DFT results

RbK4CuSb2 (space group R-3m), neutral Rb vacancy, 32-atom cell / r2SCAN / net spin magnetisation per cell 1 μB / largest on-site spin moment 0.040 μB
W2CrS4Se2 (space group P3m1), neutral selenium on the tungsten site (SeW) (site 2 of 2), supercell of 36 atoms / rVV10 (remark: doubtful) / net spin magnetisation per cell 0.000 μB / largest on-site spin moment 0.647 μB
Cd2Ge2PAs3 (space group C2), silicon substituting for arsenic (SiAs) (site 1 of 2), 1 in every 12 substituted / MGGAC / net spin magnetisation per cell 0.999 μB / largest on-site spin moment 0.192 μB
Hf2Zr2S5Se3 (space group Pm), neutral vacant selenium site (VSe) (site 3 of 3), supercell of 24 atoms / LDA (remark: doubtful: the moment doesn't fit the electron count, so bands are partly filled on this k-mesh) / net spin magnetisation per cell 1.432 μB / largest on-site spin moment 0.393 μB
zirconium sulfide ZrS3 (space group P2_1/m), iodine substituting for sulfur (IS) (site 2 of 3), 1 in every 24 substituted / MS-PBEl (remark: doubtful) / net spin magnetisation per cell 0.331 μB / largest on-site spin moment 0.093 μB
hexagonal WSi2, vanadium substituting for silicon, 1 in every 18 substituted / PBEsol (remark: doubtful: the moment doesn't fit the electron count, so bands are partly filled on this k-mesh) / net spin magnetisation per cell 0.799 μB / largest on-site spin moment 0.572 μB
sodium lithium zinc oxide NaLiZnO2 (space group C2/m), cobalt substituting for lithium (CoLi), 1 in every 6 substituted / LDA+U / net spin magnetisation per cell 2.074 μB / largest on-site spin moment 2.218 μB
In4Ga3P2As5 (space group R3m), neutral vacant arsenic site (VAs) (site 1 of 5), supercell of 42 atoms / PBEsol (remark: doubtful: the moment doesn't fit the electron count, so bands are partly filled on this k-mesh) / net spin magnetisation per cell 0.750 μB / largest on-site spin moment 0.065 μB
6H hexagonal perovskite Ba3SrTa2O9, nitrogen substituting for oxygen (NO) (5-fold site), 1 in every 18 substituted / WC / net spin magnetisation per cell 1 μB / largest on-site spin moment 0.662 μB
KIBr2 (space group R-3m), neutral vacant bromine site (VBr), supercell of 28 atoms / PBEsol / net spin magnetisation per cell 1 μB / largest on-site spin moment 0.432 μB
ordered Hf0.75Ti0.25O2 (space group Pm), phosphorus substituting for oxygen (PO) (site 4 of 8), 1 in every 32 substituted / PBEsol / net spin magnetisation per cell 1 μB / largest on-site spin moment 0.308 μB
barium magnesium manganese selenide BaMg2MnSe4 (space group Cmcm), neutral krypton at an interstitial site (Kr_i), supercell of 32 atoms / rMS-RPBEl / net spin magnetisation per cell 0.001 μB / largest on-site spin moment 4.281 μB